With r2SCAN+U ΔSCF, scaled to measurement, we obtain for BaP2N4 (No. 162) an est. lowest Eu(II) 4f-to-5d transition energy in absorption of 3.12 eV. Calculations on β-Cr2P2O7 with r2SCAN+U+rVV10 yield a theoretical density of 3.63 g/cm3 and a formation energy with respect to competing phases of 56 meV per atom. Calculations on K2TlTaS4 (No. 121) with HSE06 yield a computed bandgap of 3.33 eV. With PBE, we obtain for OsBe2B2 (No. 44) a volume of 8.4 Å³/atom.